{"compound": "PNO", "space_group": "P32, #145", "system": "Si_P center, substituted fraction x = 1/18", "method": "PBEsol+D3", "net magnetic moment of the simulation cell (spin only) [Bohr magnetons]": 1, "largest atomic spin magnetic moment [Bohr magnetons]": 0.412}
{"compound": "La2Ni2Ga", "space_group": "C2/c", "system": "(010) surface, 11.0 Å film", "method": "HSE06", "remark": "doubtful: it includes the strain energy of another functional's geometry", "surface energy σ [J/m2]": 1.12}
{"compound": "Sr2Bi2O2S3", "space_group": "C2/m", "system": "(010) surface, 7.9 Å film", "method": "r²SCAN", "ionization potential (IP) [eV]": 4.76}
{"compound": "Y2Pd9Te (yttrium palladium telluride)", "space_group": "P4/mmm, #123", "method": "r²SCAN", "average DOS within approximately ±0.4 eV of the Fermi level [states/eV per atom]": 0.490}
{"compound": "InAl4P2As3", "space_group": "Imm2", "system": "(100) surface, 8.0 Å film", "method": "optB86b-vdW", "electron affinity χ [eV]": 4.30}
{"compound": "Hf4In2BN", "space_group": "P-3m1, #164", "method": "rev-vdW-DF2", "average DOS within approximately ±0.4 eV of the Fermi level [states/eV per atom]": 0.376}
{"compound": "MgPb4S5 (magnesium lead sulfide)", "space_group": "Immm, #71", "system": "V_S^0 center (site 3 of 3), 30-atom simulation cell, with respect to the elemental phases", "method": "GGA-PBEsol", "formation energy E_f [eV]": 1.99}
{"compound": "HgZn2S2Te", "space_group": "Imm2, #44", "method": "PET-MAD-S 1.6 (machine-learned potential)", "average volume per atom [A^3/atom]": 24.2}
{"compound": "Mn-Fe compound Mn2Fe", "space_group": "C2/c, #15", "system": "(001) surface plane, d_slab = 7.8 Å", "method": "vdW-DF-cx", "remark": "doubtful: it includes the strain energy of another functional's geometry", "surface energy σ [J/m2]": 3.44}
{"compound": "AlIn2As3 (aluminum indium arsenide)", "space_group": "Cmc21, #36", "method": "HSE06", "ρ_calc [g/cm3]": 5.043, "mean NN distance [angstrom]": 2.518, "cell parameter a [angstrom]": 12.61, "cell length b [angstrom]": 7.283, "lattice parameter c [angstrom]": 6.903, "average bond length from In to its 4 closest atoms [angstrom]": 2.642}
{"compound": "Li2O (lithium oxide)", "space_group": "Fm-3m, #225", "system": "(110) surface plane, d_slab = 11.3 Å", "method": "HSE06", "electron affinity χ [eV]": 1.09}
{"compound": "InGa3As3Sb", "space_group": "P3m1, #156", "system": "Al_Ga center (next to 1 As and 3 Sb), substituted fraction x = 1/12", "method": "r2SCAN+SOC", "remark": "doubtful: it includes the strain energy of another functional's geometry", "energy of substitution [eV]": -0.12}
{"compound": "RbCl3 (rubidium chloride)", "space_group": "P-1, #2", "method": "PET-OMat-S (machine-learned potential)", "minimum optical phonon frequency ω_min at the Γ point (imaginary modes negative) [cm⁻¹]": 25.33}
{"compound": "Mo3ReS6Te2", "space_group": "Pmm2, #25", "system": "Te_i^0 center, 24-atom supercell", "method": "HSE06+D3(BJ)", "average DOS within approximately ±0.4 eV of the Fermi level [states/eV per atom]": 0.136}
{"compound": "IrCoPbO6 (iridium cobalt lead oxide)", "space_group": "P312, #149", "system": "Pb_i^0 center, 27-atom supercell", "method": "rMS-RPBEl", "average DOS within approximately ±0.4 eV of the Fermi level [states/eV per atom]": 0.434}
{"compound": "AuBi2Sb (gold bismuth antimonide)", "space_group": "R-3m, #166", "method": "SevenNet-l3i5 (machine-learned potential)", "elastic stiffness c44 [GPa]": 27.40, "ν_VRH": 0.380, "aggregate compressional wave velocity V_P [km/s]": 2.730, "isotropic aggregate V_S [km/s]": 1.201, "Θ_D (elastic) [K]": 131.1}